Simulation summary

We ran N12 on Ta4Nb3N7 (space group P-6m2) and found that its polycrystalline shear modulus in the Voigt-Reuss-Hill approximation is 262.5 GPa, its E_VRH is 631.7 GPa, its single-crystal elastic constant C11 is 687.8 GPa, its single-crystal elastic constant C12 is 185.9 GPa and its single-crystal elastic constant C13 is 151.2 GPa.